| Compound | Symmetry | Method | Elastic constant (C11) [GPa] | Elastic constant (C12) [GPa] | Elastic constant (C13) [GPa] | Elastic constant (C33) [GPa] | Elastic constant (C44) [GPa] | Elastic constant (C66) [GPa] |
|---|---|---|---|---|---|---|---|---|
| La2Ag2O2TeS | P4mm | r2SCAN | 144 | 49.1 | 50.7 | 88.5 | 30.9 | 43.7 |